| Formula | System | Method | Remark | Core-level Cl 2p3/2 binding-energy shift (relative to Cl bonded to Si in gaseous Si(nPr)Cl3) [eV] |
|---|---|---|---|---|
| monoclinic HfO2(-111) hydroxylated to 2.3 bridged and 2.3 terminal OH groups/nm² | Cl atom (bonded to Si; accepting an H bond from O) of intact adsorbed Si(nPr)Cl3, coverage 0.76 per nm² | PBEsol ΔSCF on r2SCAN+rVV10 geometries | not checked against measurements; at best metastable, as a reacted form is lower | -2.07 |